First-principles data

amorphous In-Zn oxide (In:Zn = 5:1), In atom (bonded to 6 O; 2.61 Å from the defect) at interstitial H (charge +1; as a hydroxyl; nearest metals In at 2.6 Å, In at 2.7 Å, In at 2.8 Å, In at 2.9 Å and In at 3.0 Å) by r²SCAN (remark: such values missed their lab check, which had only other elements; a learned potential made the glass) -> ¹¹⁵In quadrupolar coupling constant C_Q 244 MHz, η_Q 0.66
uncovered (111) face of iridium, band of the rock of CH3 bonded to Ir (2 modes per cell) at the reacting site after the step SiMe3* → SiMe2* + Me* (earlier: SiMe3(NMe2) dissociates at its bond to NMe2), 1.0 nm² cell by rev-vdW-DF2 (remark: such values missed their lab check in r2SCAN+rVV10; the product may have lower forms) -> intensity-weighted band center in the harmonic approximation 744 cm^-1
the reaction CHCHCCHCHCHCO* → CHCHCHCCHCH* + CO* on Rh(100) by harmonic transition-state theory on RPBE//rev-vdW-DF2 -> log10 k_f(200 °C) in s⁻¹ 7.0, log10 k_f(300 °C) in s⁻¹ 8.1, log10 k_f(400 °C) in s⁻¹ 9.0, log10 of the reverse rate constant in s⁻¹ at 300 °C, per site at unit coverages 0.8
Al₂O₃/Al₀.₂₅Ga₀.₇₅N(0001) interface, interstitial H (charge -1; 3.4 Å into the amorphous Al2O3 from the interface at the Ga face (0001) of Al0.25Ga0.75N; nearest its centre are H at 0.0 Å, Al at 1.6 Å and Al at 1.7 Å) in a stack by PBEsol on HSE06 geometries (remark: atoms' shifts narrowly missed their lab check; one small model of the interface; the glass has partly ordered) -> defect-induced initial-state Al 2p core-level shift for one atom 1.6 Å from the defect center -0.41 eV, defect-induced initial-state Al 2p core-level shift for one atom 1.7 Å from the defect center -0.35 eV, initial-state ΔBE of O 1s induced by the defect, mean of 2 atoms at 2.4 Å from the defect's centre, the 3rd most positive of 3 sorts at that distance -0.42 eV, defect-induced initial-state O 1s core-level shift averaged over 2 atoms at 2.4 Å from the defect centre, 2nd highest of the 3 groups at that distance -0.34 eV, defect-induced ΔE_B(O 1s) (initial state, one atom 2.4 Å from the defect center, highest of 3 distinct values there) -0.17 eV, defect-induced initial-state O 1s core-level shift for one atom 2.5 Å from the defect center -0.46 eV
Pd on Ni's site in amorphous Ni50Zr50, mean over sites by RPBE on r²SCAN geometries (remark: not checked against measurements; a learned potential made the glass; only 1 site gave a value; sites were chosen for an easy hop of the host's atom) -> impurity–vacancy binding energy with a neighboring V_Ni (positive values mean attraction) -0.17 eV, migration energy for exchange with a neighbouring Ni vacancy 0.39 eV
amorphous In-Ga-Zn oxide (In:Ga:Zn = 1:3:2), Ga atom (bonded to 4 O; 2.64 Å from the defect) at an O vacancy (charge +2; the missing O was bonded to 2 Ga and 1 Zn; nearest metals Ga at 1.9 Å, Zn at 2.1 Å, Ga at 2.6 Å, Ga at 3.2 Å and Zn at 3.3 Å) by LAK on r²SCAN geometries (remark: such values missed their lab check; a learned potential made the glass) -> ⁷¹Ga quadrupole coupling C_Q (eQV_zz/h) -14.8 MHz
a bilayer of H-MoSeTe (Te-Mo-Se from the bottom) on H-MoSeTe (Se-Mo-Te from the bottom) in AbA BcB stacking, sites lettered from the bottom, anions in capitals by rev-vdW-DF2 (remark: not checked against measurements) -> E_v vs. top-surface vacuum level -5.714 eV, CBM vs. vacuum (top surface) -4.564 eV
indium gallium oxide (amorphous, 1 In per 2 Ga), H atom (neighbours Ga at 1.62 Å (which has 4 O), Ga at 1.93 Å (5 O); nearest O at 2.44 and 2.59 Å) at an O vacancy holding one H (charge 0; as H on metal; the missing O was bonded to 3 Ga; nearest metals Ga at 1.6 Å, Ga at 2.2 Å, Ga at 2.6 Å, Ga at 2.8 Å and Ga at 3.1 Å) by LAK on r²SCAN geometries (remark: a learned potential made the glass; this form is never the stable one in HSE06) -> s-like net spin within the atom's PAW radius 0.006 electrons